* underdense amorphous InGaZnO4 of density 4.75 g/cm³, In atom (bonded to 5 O; to 6 O without the defect; 3.03 Å from the defect) at an O vacancy (charge +2; the missing O was bonded to 3 In and 1 Ga; nearest metals In at 2.4 Å, In at 2.6 Å, Ga at 2.7 Å, In at 3.0 Å and Zn at 3.6 Å): DFT (r2SCAN) (remark: not checked against measurements; a learned potential made the glass; the structure isn't a minimum in HSE06; includes a lasting rearrangement of the glass; without the cell's charged background, about 0.2 eV higher per unit of positive charge; with the core hole its sign may differ) initial-state In 1s binding-energy shift (relative to its element's mean in the defect-free film) 0.30 eV, initial-state In 1s binding-energy shift (relative to the same atom without the defect) 0.19 eV
* NH2/NH-terminated amorphous Si3N4 (4.3 NH2/nm², 4.3 NH/nm²), reaction [C5H7O2]* + HfI4 → I* + [C5H7O2]HfI3 at a full inhibitor layer of acetylacetone (enol) (bound by Hacac + NH2* → C5H7O2* + NH3; 3.4 per nm²), less one molecule per cell,, 1.16 nm² surface unit cell, gas-phase pressure of 10 Pa: transition-state theory on r2SCAN+rVV10 (remark: not checked against measurements; its edge-sharing tetrahedra may be unusually reactive; one patch of a glass that a learned potential made; the slab has a lower form; with estimated vibrations) Arrhenius activation energy of the reaction from the adsorbed state (250 °C) 2.17 eV, log10 of the prefactor of the reaction from the adsorbed state in s⁻¹ (250 °C) 13.1, log10 of the rate constant of the reaction from the adsorbed state in s⁻¹ (250 °C) -7.8, log10 of the reverse rate constant in s⁻¹ (250 °C) -4.7, Arrhenius activation energy of desorption of the gaseous product (250 °C) 0.78 eV, log10 of the prefactor of desorption of the gaseous product in s⁻¹ (250 °C) 19.6
* wurtzite GaN (P63mc), interstitial O, in its lowest form at each charge: hybrid DFT (HSE06) (remark: not checked against measurements) relaxation volume (charge 0) 10.5 Å³, slope of the formation energy with tensile biaxial strain in the (001) plane (charge 0) -112 meV/%, slope of the formation energy with tensile strain under uniaxial stress along [100] (charge 0, minimum over orientations) -57 meV/%, slope of the formation energy with tensile strain under uniaxial stress along [100] (charge 0, maximum over orientations) -1 meV/%
* F⁻ formation from gas-phase AlOF2⁻ by neutral loss of AlOF: ωB97M-V//ωB97X-D3(BJ) (remark: not checked against measurements) dissociation energy at 0 K 4.99 eV
* diamond cubic silicon, carbon interstitial paired with a substitutional tin atom, charge +1, spin 1/2, about Cs symmetry, nucleus: Si with 4 Si at 2.33 to 2.36 Å, 3.2 Å from the atom with the most spin, mean of 2 alike: DD-PBE0 on HSE06 geometries (remark: sensitive to the k-mesh; rough, as it's sensitive to the k-mesh; the isotropic part lacks core polarization) isotropic ²⁹Si hyperfine coupling a -25.6 MHz, axial ²⁹Si hyperfine coupling b (A∥ = a + 2b) -5.19 MHz
* perovskite SrHfO3 with 1 Mg for Sr in 8 formula units, stress-free, space group Pm, pseudocubic axes a ≤ b ≤ c: r2SCAN+rVV10 (remark: not checked against measurements) lattice constant a 4.058 Å, lattice constant b 4.060 Å, lattice constant c 4.063 Å, volume per formula unit 66.94 Å³, mean bond angle at the anions that join octahedra 155.0 degrees, largest deviation of a cell angle from 90° 0.7 degrees
* freestanding HfO2 membrane with (100) faces and 6 cation layers, derived from the monoclinic P21/c polymorph, 1 O per face in a 27 Å² surface unit cell, each replaced with 2 Cl: HSE06 on r2SCAN+rVV10 geometries (remark: not checked against measurements; the k-mesh can miss a band edge) ionisation energy (mean of both faces) 8.84 eV, electron affinity (mean of both faces) 3.61 eV, calculated band gap (counting any surface states) 5.24 eV
* bixbyite In2O3 (Ia-3), Ge on In's site next to interstitial F, charge 0, on the In site with 6 O at 2.18 Å, atom: O with 1 Ge at 1.94 Å and 3 In at 2.18 to 2.29 Å, 1.9 Å from the defect: PBEsol ΔSCF on r2SCAN geometries (remark: such values missed their lab check) core-level O 1s binding-energy shift (relative to the perfect crystal) 0.36 eV